## TaW3Nb2 in No. 35
r2SCAN+SOC results
formation energy: -0.02 eV/atom

## Sc6AlSn in No. 123
DFT-PBEsol results
formation energy: -0.37 eV/atom

## Y3HfCu2 in No. 123
DFT-r2SCAN results
formation energy: -0.08 eV/atom

## ScZrCu4Ga2 in P-6m2
r2SCAN+SOC results
formation energy: -0.39 eV/atom